Relaxed structures from a DFT study of interstitial O in ScAl7N8 (Cm)

They can include metastable forms and reference structures, such as a clean host or a free molecule. Learned potentials proposed many of the starting structures, and made any amorphous part.

A periodic cell (Al28N32OSc4, charge -2), relaxed in r2SCAN with forces of up to 0.34 eV/Å left:
65
Lattice="-5.0116 6.3218 5.4805 5.0116 6.3218 -5.4805 -5.0257 6.3218 -5.484" pbc="T T T"
Al 0.006 11.084 -8.243
Al -2.525 9.497 -7.418
N -0.65 9.52 -7.447
N -0.711 12.603 -7.418
Al -2.579 12.658 -7.375
Al 0.039 6.345 -5.489
Sc -4.971 6.371 -5.485
N 1.995 6.376 -5.478
N -2.987 9.497 -5.545
N 2.107 9.491 -5.474
Sc 0.028 9.59 -5.525
N -2.977 12.689 -5.521
Al -0.411 12.841 -5.523
N -3.11 15.887 -5.496
Al -4.916 9.449 -5.443
Al -2.403 7.928 -4.613
N -0.529 7.884 -4.587
Al -2.528 11.119 -4.575
Al 2.601 7.939 -4.535
N -0.617 11.253 -4.535
Al -2.679 14.295 -4.519
N -5.544 14.395 -4.522
N -5.571 17.365 -4.52
N -5.554 7.993 -4.442
N -5.406 10.868 -4.422
Al 0.018 4.784 -2.797
N 1.904 4.754 -2.793
Al 0.05 7.946 -2.809
N -2.986 7.971 -2.832
N 1.938 7.953 -2.758
Al 0.05 11.149 -2.793
Al -5.024 14.282 -2.757
N -3.079 4.791 -2.733
Al -4.928 11.04 -2.683
N -3.033 11.109 -2.729
N -3.144 14.295 -2.662
Al -4.908 7.906 -2.595
N -0.539 6.379 -2.062
N -5.647 9.509 -1.897
Al -2.391 9.534 -1.873
N -0.488 9.543 -1.903
Al -7.453 12.674 -1.909
N -5.541 12.667 -1.865
N -0.606 12.681 -1.93
Al -2.43 3.218 -1.819
N -0.512 3.207 -1.801
Al -2.466 6.395 -1.81
Al -7.521 9.513 -1.83
Al -2.491 12.701 -1.847
O -4.066 7.555 -0.559
N -2.796 9.62 -0.051
N -7.914 12.687 -0.065
N -2.278 6.146 0.025
Sc -0.17 6.306 -0.02
Sc -4.917 9.384 0.005
Al -0.013 9.548 -0.021
Al -2.518 7.871 0.731
Al -7.458 11.112 0.908
Al -2.419 11.122 0.915
N -5.584 11.162 0.922
Al -2.266 4.64 0.984
N -5.879 7.93 1.116
N -3.107 7.904 2.633
N -3.05 4.766 2.725
Al -5.031 7.93 2.732

A periodic cell (Al28N32OSc4), relaxed in r2SCAN with forces of up to 0.19 eV/Å left:
65
Lattice="-5.0116 6.3218 5.4805 5.0116 6.3218 -5.4805 -5.0257 6.3218 -5.484" pbc="T T T"
Al 0.063 11.029 -8.156
N -0.627 9.458 -7.396
Al -2.512 9.46 -7.299
Al -2.44 12.64 -7.307
N -0.525 12.64 -7.303
Sc 0.019 9.426 -5.468
N 2.101 9.447 -5.462
Al -4.964 9.502 -5.463
N -3.038 9.486 -5.468
Sc -5.006 12.64 -5.474
N -2.934 12.64 -5.484
Al -4.964 15.777 -5.463
N -3.038 15.794 -5.468
N 2.547 6.318 -5.217
Al -2.45 11.065 -4.561
Al -2.449 14.214 -4.562
N -0.672 7.814 -4.46
Al -2.555 7.908 -4.503
N -5.608 10.969 -4.506
N -0.571 11.128 -4.53
N -5.608 14.31 -4.507
N -5.469 8.036 -4.441
Al 2.698 8.009 -4.419
N -5.47 17.243 -4.441
N -3.072 11.033 -2.762
Al 0.023 11.057 -2.766
N -3.072 14.245 -2.762
N -3.063 4.718 -2.667
N 1.946 4.728 -2.687
Al 0.03 4.757 -2.734
Al -4.948 7.929 -2.675
N -3.062 7.917 -2.667
Al 0.03 7.878 -2.734
N 1.946 7.909 -2.687
Al -5.002 11.056 -2.744
Al -5.002 14.224 -2.744
N -0.597 12.639 -2.003
N -0.6 6.318 -1.925
N -5.638 9.499 -1.915
Al -7.575 12.64 -1.892
N -5.704 12.64 -1.933
Al -2.482 12.639 -1.934
Al -2.421 3.136 -1.813
N -0.514 3.152 -1.822
Al -2.481 6.317 -1.82
Al -7.522 9.498 -1.819
Al -2.421 9.499 -1.813
N -0.514 9.483 -1.822
O -3.706 12.64 -0.567
Al -4.981 6.318 0.023
N -3.029 6.318 0.022
Sc -4.992 9.532 0.013
N -2.911 9.51 0.018
N -7.969 12.64 -0.014
Al -5.441 12.64 -0.037
Sc -0.096 12.64 -0.011
Al -2.458 4.725 0.937
Al -2.458 7.91 0.937
N -5.582 7.83 0.951
Al -7.566 11.05 0.978
N -5.684 11.144 1.02
Al -2.314 10.948 1.062
N -3.101 4.721 2.732
Al -4.988 7.9 2.715
N -3.1 7.914 2.732
